Simulation summary

Compound	Space group	Case	Functional	Calculated lowest direct band-gap energy E_dir [eV]
monoclinic CdHg2Se3	Cc	(010) surface plane, 6.5 Å slab	HISS	1.919
monoclinic Sr2In2O5	C2/m	(100) surface plane, 4.8 Å slab	HSEsol	3.006
BiBO3	P21/c	-	r²SCAN+D3(BJ)	3.721
AlVO4	Cmcm	(110) surface, 13.6 Å film	WC	1.384